Simulation summary

lattice diffusion of P in Mo by RPBE (remark: the same calculation in r2SCAN missed its lab check) → migration energy of the P–vacancy pair on Mo sites 1.18 eV, migration barrier of the P interstitial or interstitialcy 0.31 eV